Computed values

With DFT-PBEsol, we obtain for tetragonal Ca3In2O6 (I4/mmm, #139) (P = 12 GPa) an optical transition energy (median) of 7.511 eV.